DFT results

| compound | symmetry | method | remark | E<sub>form</sub> [eV/atom] |
|---|---|---|---|---|
| YScInN3 | Pm | PBEsol | doubtful: it includes the strain energy of another functional's geometry | -1.2 |